[DFT-LDA] BiCuFe in P4/nmm, under uniaxial strain of +1.6% in the [001] direction: net magnetic moment μ = 0.8 Bohr magnetons per atom
[GGA-PBEsol] cubic Bi2O7Sn2, -2% biaxial strain parallel to (110): calculated E_gap = 2.6 eV; vs experiment: unstrained Bi2O7Sn2 (phase not stated): optical gap 2.79 eV (powder, direct-transition Tauc plot, UV-vis diffuse reflectance)
[PBEsol+SOC] AsMnNb in P-62m (remark: not the ground state; doubtful: the cell's symmetry or starting geometry may have kept it from a lower structure): net magnetic moment μ = 0.5 Bohr magnetons per atom
[MACE-MPA-0 (machine-learned potential)] B2CaSe4 in Cccm (remark: without LO-TO splitting): highest phonon wavenumber at q = 0 (without LO–TO splitting) = 618 cm⁻¹
[PET-OMat-S (machine-learned potential)] BiGa2MnO8 in Cmmm: average volume per atom = 11 A^3/atom
[EAM (force field)] CoCuTi6 in I4/mmm (remark: without LO-TO splitting): highest phonon wavenumber at q = 0 (without LO–TO splitting) = 280 cm⁻¹
[rVV10] MoNbTe8W2 in P3m1: average volume per atom = 27 A^3/atom
[r²SCAN] Al2InP3 in C2/m, 0.5 GPa: first-shell In bond distance (max.) = 2.664 Å, relative change in volume ΔV/V_0 = -0.659 %